| Crystal | Symmetry | Functional | ΔE_f [eV/atom] |
|---|---|---|---|
| W₃SiO₈ | No. 21 | SOGGA11 | -1.64 |